Crystal  System  Method  Length of the breaking C-H bond in the transition state [Å]  abs(ν_imag) at the TS, rigid slab [cm-1]  Total net Bader charge of the adsorbed species in the TS geometry [e]  Zero-point energy correction to the forward activation energy [eV]
the reaction Ru(EtCp)(dmpd)* → Ru(cyclo[C(CHCH3)CHCHCHCH])(dmpd)* + H* on Ru(0001) precovered with 1.3 (EtCp) per nm²  1.59 nm² cell, dmpd: 2,4-dimethylpentadienyl  rev-vdW-DF2  1.42  784  -0.20  -0.16